* Na4 O5 Se1 (I4, no. 79): mBJ calculated band gap 4.29 eV